Computed values

rev-vdW-DF2//r²SCAN+rVV10 run on bare GaN(11-20) surface, neutral As atom on N's site, surface supercell of 1.14 nm² (remark: r2SCAN+rVV10 missed its lab check) finished: E_seg from atomic layer 5 to the outermost atomic layer (negative if favourable) = -3.50 eV, E_seg from atomic layer 5 to atomic layer 2 (negative if favourable) = -0.60 eV, segregation energy E_seg in the third atomic layer relative to the fifth (negative if favourable) = -0.30 eV, segregation energy from the fifth atomic layer to the fourth atomic layer (negative if favourable) = -0.08 eV